First-principles data

Formula & Symmetry & Case & Theory & Remark & Result \\
\hline
Rh & Fm3̄m, no. 225 & freestanding 1.33 nm thick membrane with (100) surface orientation, made, 7 atomic layers, 300 K, current along [011] & RPBE on rescaled r2SCAN geometries & not checked against measurements & ballistic conductance divided by width (G_b/W) 29.4 G₀/nm; specific ballistic conductance G_b/A 1.69 ×10¹⁵ S/m²; ballistic conductance per unit area relative to bulk 0.747; ratio of electrical conductivity to that of the bulk for a common constant relaxation time 0.594 \\
NiAl & Pm-3m & free-standing 0.72 nm thick (100) film, 5 atomic layers, both faces Al-terminated, with 6.1 O atoms/nm² adsorbed in an ordered layer on the top face, 300 K, current along [011] & RPBE on rescaled r2SCAN geometries & not checked against measurements & ballistic conductance per unit width for a Fermi level shift of -0.2 eV 7.64 G₀/nm; ballistic conductance per unit width for a Fermi level shift of -0.1 eV 7.62 G₀/nm; ballistic conductance per unit width for a Fermi level shift of +0.1 eV 9.29 G₀/nm; ballistic conductance per unit width for a Fermi level shift of +0.2 eV 9.24 G₀/nm \\
IrAl & Pm3̄m, no. 221 & freestanding 1.82 nm thick membrane with (111) surface orientation, made, 21 atomic layers, both faces Al-terminated, 300 K, current along [10-1] & PBEsol on rescaled r2SCAN geometries & not checked against measurements & ballistic conductance divided by width (G_b/W) 9.03 G₀/nm; specific ballistic conductance G_b/A 0.386 ×10¹⁵ S/m²; ballistic conductance per unit area relative to bulk 1.20; ratio of electrical conductivity to that of the bulk for a common constant relaxation time 0.955 \\
PtAl & P213 & free-standing 0.49 nm thick (100) film, 4 atomic layers, both faces Al/Pt-terminated and cut 0.92 Å above the next Al/Pt layer, 300 K, current along the more conductive in-plane <100> axis & PBEsol on rescaled r2SCAN geometries & not checked against measurements & ballistic conductance per unit width for a Fermi level shift of -0.2 eV 5.62 G₀/nm; ballistic conductance per unit width for a Fermi level shift of -0.1 eV 5.25 G₀/nm; ballistic conductance per unit width for a Fermi level shift of +0.1 eV 4.49 G₀/nm; ballistic conductance per unit width for a Fermi level shift of +0.2 eV 4.49 G₀/nm \\
Os & P6₃/mmc, no. 194 & freestanding 0.43 nm thick membrane with (0001) surface orientation, made, 2 atomic layers, 300 K, current along [11-20] & PBEsol on rescaled r2SCAN geometries & not checked against measurements & ballistic conductance divided by width (G_b/W) 9.42 G₀/nm; specific ballistic conductance G_b/A 1.70 ×10¹⁵ S/m²; ballistic conductance per unit area relative to bulk 1.43; ratio of electrical conductivity to that of the bulk for a common constant relaxation time 1.07 \\
Co & Fm3̄m, no. 225 & freestanding 2.2 nm thick membrane with (111) surface orientation, made, 11 atomic layers, 300 K, current along [10-1] & RPBE on rescaled PBEsol geometries & not checked against measurements & ballistic conductance divided by width (G_b/W) 35.4 G₀/nm; specific ballistic conductance G_b/A 1.22 ×10¹⁵ S/m²; ballistic conductance per unit area relative to bulk 0.763; ratio of electrical conductivity to that of the bulk for a common constant relaxation time 0.791; relative contribution of the majority spin channel to the total ballistic conductance 42 % \\
Au & Fm3̄m, no. 225 & freestanding 1.17 nm thick membrane with (110) surface orientation, made, 8 atomic layers, 300 K, current along [001] & RPBE on rescaled r2SCAN geometries & not checked against measurements & ballistic conductance divided by width (G_b/W) 10.8 G₀/nm; specific ballistic conductance G_b/A 0.702 ×10¹⁵ S/m²; ballistic conductance per unit area relative to bulk 0.837; ratio of electrical conductivity to that of the bulk for a common constant relaxation time 0.704 \\
Mo2N & I41/amd & free-standing 0.4 nm thick (001) film, 6 atomic layers, 300 K, current along the less conductive in-plane <100> axis & PBEsol + non-self-consistent spin-orbit coupling on rescaled r2SCAN geometries & not checked against measurements & ballistic conductance divided by width (G_b/W) 1.95 G₀/nm; specific ballistic conductance G_b/A 0.385 ×10¹⁵ S/m²; ballistic conductance per unit area relative to bulk 0.409; ratio of electrical conductivity to that of the bulk for a common constant relaxation time 0.242 \\
Nb & Im-3m & free-standing 1.41 nm thick (110) film, 6 atomic layers, 300 K, current along [1-1-1] & PBEsol on rescaled r2SCAN geometries & not checked against measurements & ballistic conductance divided by width (G_b/W) 25.4 G₀/nm; specific ballistic conductance G_b/A 1.41 ×10¹⁵ S/m²; ballistic conductance per unit area relative to bulk 0.735; ratio of electrical conductivity to that of the bulk for a common constant relaxation time 0.593 \\
TiN & Fm-3m & free-standing 0.61 nm thick (111) film, 5 atomic layers, both faces Ti-terminated, 300 K, current along [1-21] & RPBE on rescaled r2SCAN geometries & not checked against measurements & ballistic conductance divided by width (G_b/W) 5.32 G₀/nm; specific ballistic conductance G_b/A 0.668 ×10¹⁵ S/m²; ballistic conductance per unit area relative to bulk 0.532; ratio of electrical conductivity to that of the bulk for a common constant relaxation time 0.222; relative contribution of the majority spin channel to the total ballistic conductance 25 % \\
Cu & Fm3̄m, no. 225 & freestanding 0.88 nm thick membrane with (110) surface orientation, made, 7 atomic layers, 300 K, current along [1-10] & DFT (r2SCAN) & not checked against measurements & ballistic conductance divided by width (G_b/W) 14.0 G₀/nm; specific ballistic conductance G_b/A 1.23 ×10¹⁵ S/m²; ballistic conductance per unit area relative to bulk 1.04; ratio of electrical conductivity to that of the bulk for a common constant relaxation time 1.01 \\
NbP & I4₁md, no. 109 & freestanding 0.67 nm thick membrane with (100) surface orientation, made, 4 atomic layers, 300 K, current along [010] & DFT (r2SCAN) & not checked against measurements & ballistic conductance divided by width (G_b/W) 4.09 G₀/nm; specific ballistic conductance G_b/A 0.473 ×10¹⁵ S/m²; ballistic conductance per unit area relative to bulk 7.84; ratio of electrical conductivity to that of the bulk for a common constant relaxation time 4.57 \\